Ca2RhF8 (space group C2/m) | r²SCAN | hole mass (at 19° from [10−1]): 13 m_e | hole mass (at 22° from [101]): 26 m_e | hole mass (along b): 35 m_e
Tl3IrF7 (space group Cm) | r²SCAN+rVV10 | hole mass (along b): 2.6 m_e | hole mass (at 7° from a): 3.0 m_e | hole mass (at 7° from the normal to the ab plane): 7.0 m_e
K2SrSnTe4 (space group I-42m) | r²SCAN+rVV10 | hole mass (in the ab plane): 0.69 m_e | hole mass (along c): 4.6 m_e
BaAuO2 (space group C2/m) | r²SCAN | hole mass (at 2° from [101]): 0.93 m_e | hole mass (along b): 1.3 m_e | hole mass (at 29° from c): 1.9 m_e
BaGa2As2 (space group P2/m) | r²SCAN+rVV10 | hole mass (at 17° from a): 0.11 m_e | hole mass (along b): 0.42 m_e | hole mass (at 17° from the normal to the ab plane): 0.56 m_e
Ba6N3Br2Cl (space group P-3m1) | r²SCAN+rVV10 | hole mass (in the ab plane): 1.9 m_e | hole mass (along c): 3.7 m_e
C17H12FN3OS2 (space group P-1) | r²SCAN+rVV10 | hole mass (at 5° from [111]): 4.0 m_e | hole mass (at 5° from [11−1]): 38 m_e
BaCuH3 (space group Cmc21) | r²SCAN | hole mass (along c): 0.74 m_e | hole mass (along a): 0.78 m_e | hole mass (along b): 1.2 m_e
Cs3Ce2DyS6 (space group C2/m) | r²SCAN+rVV10 | hole mass (along b): 40 m_e | hole mass (along a): 40 m_e
CaAgCrCl6 (space group P-31c) | r²SCAN+U | hole mass (in the ab plane): 3.0 m_e | hole mass (along c): 1.6 m_e
RbK2YCl6 (space group R3) | r²SCAN+rVV10 | hole mass (in the ab plane): 29 m_e | hole mass (along c): 35 m_e
Rb4Mg2PbSn (space group Amm2) | r²SCAN | hole mass (along b): 0.76 m_e | hole mass (along a): 1.6 m_e | hole mass (along c): 4.0 m_e
Li5Mn3Fe2O10 (space group P-1) | r²SCAN+U | hole mass (at 2° from [110]): 7.5 m_e | hole mass (at 2° from [1−10]): 12 m_e
silver orthovanadate (Ag3VO4) (space group Pmn21) | r²SCAN | hole mass (along c): 1.1 m_e | hole mass (along a): 2.0 m_e | hole mass (along b): 5.9 m_e
BaNpVO6 (space group P312) | r²SCAN | hole mass (in the ab plane): 1.9 m_e | hole mass (along c): 6.6 m_e
BaCu2GeSe4 (space group I222) | r²SCAN+rVV10 | hole mass (along b): 0.37 m_e | hole mass (along c): 0.53 m_e | hole mass (along a): 0.94 m_e
ordered Rb0.5K0.5Br (space group R-3m) | r²SCAN+rVV10 | hole mass (in the ab plane): 3.1 m_e | hole mass (along c): 3.1 m_e
Cs2NbIBr5 (space group I4mm) | r²SCAN+rVV10 | hole mass (in the ab plane): 2.0 m_e | hole mass (along c): 1.6 m_e
RbAgCu2Br4 (space group I222) | r²SCAN+rVV10 | hole mass (along b): 0.99 m_e | hole mass (along c): 1.9 m_e | hole mass (along a): 1.9 m_e
Fr2AgCl4 (space group P4/mmm) | r²SCAN+rVV10 | hole mass (in the ab plane): 15 m_e
Rb5PtO2Se (space group P4/mmm) | r²SCAN+rVV10 | hole mass (in the ab plane): 4.2 m_e
Ag2Cr2AsS6 (space group C2/m) | r²SCAN | hole mass (along b): 0.74 m_e | hole mass (along a): 1.4 m_e | hole mass (normal to the ab plane): 48 m_e
MnTaV2O8 (space group Cmmm) | r²SCAN+U | hole mass (along c): 1.2 m_e | hole mass (along b): 1.2 m_e | hole mass (along a): 27 m_e
Tl2Cu3RuF12 (space group C2/m) | r²SCAN | hole mass (at 6° from the normal to the ab plane): 14 m_e | hole mass (at 6° from a): 34 m_e | hole mass (along b): 46 m_e